crystal, symmetry, case, functional, γ_surf [J/m²]
bismuth copper selenide BiCu3Se4, I-42m, (102) face, r2SCAN, 0.3
magnesium cadmium selenide Mg3CdSe4, P-43m, (210) face, r2SCAN, 0.7
La2Pd5Cu5, Cmmm, (021) surface, r2SCAN, 1.4
lanthanum manganese zinc germanide La2Mn3ZnGe4, P4_2/mcm, (001) face, r2SCAN, 1.1
FeCo7, Fm-3m, (110) surface, r2SCAN, 2.8
Dy-Au-Ga compound Dy2Au3Ga5, Ibam, (120) face, r2SCAN, 1.0
Th-Hg compound Th2Hg, I4/mcm, (312) face, r2SCAN, 1.1
Mg-Hf-Ir compound MgHfIr2, Fm-3m, (221) face, PBEsol, 2.5
AgCdInPo3, Cm, (010) surface, r2SCAN, 0.2
barium gallium nitride BaGaN, P4/nmm, (001) face, r2SCAN, 0.4
GaRuO4, P2/c, (100) surface, r2SCAN, 1.2
bismuth indium chromium oxide Bi12In3CrO28, P1, (101) face, r2SCAN, 0.5
La12Ga20O47Te(010), P1, -, r2SCAN, 1.1
cadmium niobium oxide Cd2Nb2O7, Fd-3m, (110) face, r2SCAN+rVV10, 1.6
lanthanum copper zinc oxide La7Cu16ZnO32, P1, (011) face, r2SCAN, 1.4
Cs3GeSe3(100), C2/c, -, r2SCAN+rVV10, 0.3